First-principles data

a shorted capacitor of polar (Pca21) Hf0.5Zr0.5O2 (001) between RuAl(110) electrodes, 10 cation planes thick, ordered alloy, CsCl-type RuAl strained to fit the film, abrupt single-domain model, polarization counted from cubic fluorite, at the interface that the polarization points away from
functional: r²SCAN+rVV10
remark: not checked against measurements
interfacial O–Al contact density (O in the film, Al in the electrode): 7.6 per nm²
minimum O(film)–Al(electrode) interatomic distance d_min: 1.83 Å
mean contact distance between the film's oxygen and the electrode's aluminum atoms: 1.86 Å
interfacial O–Ru contact density (O in the film, Ru in the electrode): 11.4 per nm²
minimum O(film)–Ru(electrode) interatomic distance d_min: 2.14 Å
mean contact distance between the film's oxygen and the electrode's ruthenium atoms: 2.22 Å